Simulation summary

Calculations on cubic Li7RbO4 (P-43m) with MACE-MPA-0 (machine-learned potential) yield an enthalpy of formation of -1.5 eV per atom.
Calculations on cubic SnCoLa3 (Pm-3m) with mBEEF yield an enthalpy of formation of -0.5 eV per atom.
With GGA-PBEsol, we obtain for MgSrRh4 (F-43m) an enthalpy of formation of -0.2 eV per atom.
Calculations on tetragonal Pt2Nb (I4/mmm) with RPA@r2SCAN yield an enthalpy of formation of -0.7 eV per atom.
Calculations on orthorhombic WTaN2 (Cmc21) with DFT-LDA yield an enthalpy of formation of -1.1 eV per atom.
Calculations on monoclinic AlCoSi (P21/m) with DFT-LDA yield an enthalpy of formation of -0.5 eV per atom.
With GGA-PBEsol, we obtain for Zr6CuP2 (P-62m) an enthalpy of formation of -0.8 eV per atom.
With LAK, we obtain for Sn2BiSbSe5 (R3m) (remark: doubtful: it includes the strain energy of another functional's geometry) an enthalpy of formation of -0.3 eV per atom.
With vdW-DF2, we obtain for hexagonal VMoN2 (P-6) an enthalpy of formation of -0.7 eV per atom.
With PET-MAD-S 1.6 (machine-learned potential), we obtain for trigonal GeSi5 (P3m1) an enthalpy of formation of 0.0 eV per atom.
With rSCAN, we obtain for trigonal Ag2SrTe2 (P-3m1) an enthalpy of formation of -0.8 eV per atom.
With optB88-vdW, we obtain for rhombohedral MgNa2C2O6 (R-3) an enthalpy of formation of -2.1 eV per atom.
Calculations on Bi2OS2 (Ibam) with SevenNet-0 (machine-learned potential) yield an enthalpy of formation of -0.6 eV per atom.
Calculations on rocksalt SrTe (Fm-3m) with GGA-PBEsol yield an enthalpy of formation of -1.7 eV per atom.
With MACE-MPA-0 (machine-learned potential), we obtain for tetragonal ScLiO2 (I-42d) an enthalpy of formation of -3.0 eV per atom.
Calculations on rhombohedral Ga2NiY (R-3m) with GGA-PBEsol yield an enthalpy of formation of -0.6 eV per atom.
With HSE, we obtain for tetragonal InPt2Mg (I4/mmm) an enthalpy of formation of -0.8 eV per atom.
Calculations on orthorhombic HgCd2S2Te (Imm2) with GGA-PBEsol yield an enthalpy of formation of -0.4 eV per atom.
With PET-OMAD-S (machine-learned potential), we obtain for monoclinic Ga4InAs3NSb (Cm) an enthalpy of formation of -0.2 eV per atom.
Calculations on Hf2SSe3 (C2/m) with DFT-LDA (remark: doubtful: it includes the strain energy of another functional's geometry) yield an enthalpy of formation of -1.4 eV per atom.
Calculations on Hf4RhIn (P4/mmm) with DFT-LDA yield an enthalpy of formation of -0.4 eV per atom.
With rVV10, we obtain for trigonal Mo2Ta2S7Se (P3m1) an enthalpy of formation of -1.0 eV per atom.
Calculations on tetragonal Sr5Sb2OTe (P4/mmm) with SevenNet-0 (machine-learned potential) yield an enthalpy of formation of -1.6 eV per atom.
Calculations on Rb2NaInICl3 (Pm) with GGA-PBEsol yield an enthalpy of formation of -1.5 eV per atom.